Simulation summary

We ran r2SCAN+rVV10 on Hg2Mo4Te3Se5 [Pm] and found that its density ρ is 7.92 g/cm³, its E_compound − E_competing phases is 33 meV per atom and its cohesive energy is 3.79 eV per atom.

We ran r2SCAN with independent particles and HSE06's gap on CaAs2O6 [P-31m] and found that its electronic contribution to the relative permittivity at the independent-particle level is 3.27, its Abbe value is 57.0, its spread in the absorption edge across light polarizations is 0.03 eV and its α at λ = 589 nm is 0.00 per μm.

We ran DFT-r2SCAN on Na2MgF4 [I4/mmm, No. 139] and found that its calculated smallest direct band-gap energy E_g,dir is 6.97 eV.

We ran DFT-r2SCAN on Ca2SnO4 [Pbam] and found that its ε_s is 11.7.

We ran DFT-HSE06 on Cs2AgI5 [Pm, No. 6] and found that its calculated E_g is 1.85 eV.

We ran DFT-r2SCAN on KLiCoH5 [Amm2, No. 38] and found that its maximum phonon frequency ω_max at the Gamma point (no NAC) is 1852 1/cm, its frequency ω of the phonon with the highest infrared intensity is 1496 1/cm, its fraction of the total IR intensity in the strongest line is 57 %, its IR intensity of the strongest mode is 6072 km/mol per formula unit and its total integrated infrared absorption intensity per unit volume is 122.26 km/mol per Å³.

We ran r2SCAN+rVV10 on Sn2Sb2Te5 [P-3m1, No. 164] and found that its ΔE_f is -0.20 eV per atom.

When Cs3Nb2Cl15 [P-1, No. 2] (temperature: 300, bands: hse06, carriers: holes, doping: 19) is calculated with r2SCAN's bands fitted to HSE06's (with spin-orbit coupling), the band gap used in the calculation (HSE06 with spin-orbit coupling) is 2.94 eV.